Simulation summary

Task: estimate the LAK on r2SCAN geometries result for a Ga atom (bonded to 4 O; 3.28 Å from the defect) at interstitial H (charge +1; as a hydroxyl; nearest metals Ga at 2.5 Å, In at 2.6 Å, Zn at 2.7 Å, In at 2.8 Å and Ga at 2.8 Å) in amorphous 2:3:1 indium-gallium-zinc oxide (remark: such values missed their lab check; a learned potential made the glass).
Answer: NQCC C_Q for Ga-71 -15.6 MHz

Q: What does HSE06 on r2SCAN geometries give for a Ga atom (bonded to 4 O and 1 H; to 4 O without the defect; 1.71 Å from the defect) at an O vacancy holding one H (charge +1; as H on metal; the missing O was bonded to 3 Ga; nearest metals Ga at 1.7 Å, Ga at 1.9 Å, Ga at 2.4 Å, Ga at 3.6 Å and Ga at 3.8 Å) in amorphous 1:4:1 indium-gallium-zinc oxide (remark: such values missed their lab check; a learned potential made the glass)?
A: The NQCC C_Q for Ga-71 is -31.3 MHz.

Task: estimate the LAK on r2SCAN geometries result for a Ga atom (bonded to 4 O at 1.79 to 1.88 Å) in amorphous Ga2O3 (defect-free, quenched sample 8) (remark: such values missed their lab check; a learned potential made the glass; the sign means little, as η is near 1).
Answer: NQCC C_Q for Ga-71 12.6 MHz

Task: estimate the r²SCAN result for a Ga atom (bonded to 5 O; 3.29 Å from the defect) at interstitial H (charge -1; as H on metal; nearest metals Ga at 1.7 Å, In at 1.9 Å, Ga at 3.0 Å, Ga at 3.3 Å and In at 3.3 Å) in amorphous In-Ga-O with In:Ga = 1:2 (remark: such values missed their lab check; a learned potential made the glass; usually not the lowest form at this charge).
Answer: NQCC C_Q for Ga-71 19.2 MHz and quadrupole asymmetry parameter η 0.79

Task: estimate the r²SCAN result for a Ga atom (bonded to 4 O; 2.55 Å from the defect) at interstitial H (charge -1; as a hydroxyl; nearest metals Ga at 2.3 Å, Ga at 2.6 Å, In at 2.6 Å, In at 2.9 Å and Ga at 3.1 Å) in amorphous In-Ga-O with In:Ga = 1:1 (remark: such values missed their lab check; a learned potential made the glass; metals trap two of the electrons, and in HSE06 such forms are almost never as stable as charge +1; includes a lasting rearrangement of the glass).
Answer: NQCC C_Q for Ga-71 14.0 MHz and quadrupole asymmetry parameter η 0.42

Task: estimate the LAK on r2SCAN geometries result for a Ga atom (bonded to 4 O; to 5 O without the defect; 3.42 Å from the defect) at an O vacancy (charge +2; the missing O was bonded to 2 Ga and 1 Zn; nearest metals Ga at 2.3 Å, Ga at 2.5 Å, Ga at 2.6 Å, Zn at 3.1 Å and Ga at 3.4 Å) in amorphous Ga-Zn-O with Ga:Zn = 2:1 (remark: such values missed their lab check; a learned potential made the glass).
Answer: NQCC C_Q for Ga-71 13.9 MHz

Task: estimate the r2SCAN with semicore states result for a Ga atom (bonded to 4 O at 1.84 to 1.91 Å) in amorphous 2:1:3 indium-gallium-zinc oxide (defect-free quenched configuration #7) (remark: such values missed their lab check; a learned potential made the glass).
Answer: NQCC C_Q for Ga-71 14.9 MHz

Q: What does LAK on r2SCAN geometries give for a Ga atom (bonded to 4 O; 3.40 Å from the defect) at interstitial H (charge -1; as H on metal; nearest metals Zn at 1.6 Å, Zn at 1.7 Å, Zn at 2.9 Å, Zn at 3.1 Å and Zn at 3.2 Å) in amorphous In-Ga-Zn oxide (In:Ga:Zn = 1:3:6) (remark: such values missed their lab check; a learned potential made the glass; usually not the lowest form at this charge; includes a lasting rearrangement of the glass)?
A: The NQCC C_Q for Ga-71 is 15.9 MHz.

Task: estimate the HSE06 on r2SCAN geometries result for a Ga atom (bonded to 4 O; 3.49 Å from the defect) at interstitial H (charge -1; as H on metal; nearest metals Zn at 1.7 Å, Zn at 1.8 Å, Ga at 3.0 Å, Ga at 3.1 Å and Ga at 3.1 Å) in amorphous Ga-Zn-O with Ga:Zn = 1:1 (remark: such values missed their lab check; a learned potential made the glass; usually not the lowest form at this charge).
Answer: NQCC C_Q for Ga-71 13.7 MHz

Task: estimate the HSE06 on r2SCAN geometries result for a Ga atom (bonded to 3 O and 1 H; to 4 O without the defect; 1.74 Å from the defect) at an O vacancy holding one H (charge +1; as H on metal; the missing O was bonded to 3 Ga; nearest metals Ga at 1.8 Å, Ga at 1.9 Å, Ga at 2.5 Å, Zn at 3.4 Å and Zn at 3.6 Å) in amorphous Ga-Zn-O with Ga:Zn = 1:2 (remark: such values missed their lab check; a learned potential made the glass; includes a lasting rearrangement of the glass).
Answer: NQCC C_Q for Ga-71 33.0 MHz

Task: estimate the LAK on r2SCAN geometries result for a Ga atom (bonded to 5 O; 3.81 Å from the defect) at interstitial H (charge -1; as H on metal; nearest metals Zn at 1.7 Å, In at 1.8 Å, In at 2.6 Å, In at 3.3 Å and Ga at 3.7 Å) in amorphous 3:2:1 indium-gallium-zinc oxide (remark: such values missed their lab check; a learned potential made the glass; usually not the lowest form at this charge; the sign means little, as η is near 1).
Answer: NQCC C_Q for Ga-71 -12.5 MHz

Task: estimate the LAK on r2SCAN geometries result for a Ga atom (bonded to 4 O; 3.74 Å from the defect) at an O vacancy with one H 2.7 Å away (charge -1; as H on metal; the missing O was bonded to 1 In and 3 Zn; the metals nearest to the vacant site are In at 1.4 Å, Zn at 2.2 Å, Zn at 2.4 Å, Zn at 3.0 Å and In at 3.2 Å) in amorphous InGaZnO4 (remark: such values missed their lab check; a learned potential made the glass; metals trap two of the electrons, and in HSE06 such forms are almost never as stable as charge +1; includes a lasting rearrangement of the glass).
Answer: NQCC C_Q for Ga-71 -21.5 MHz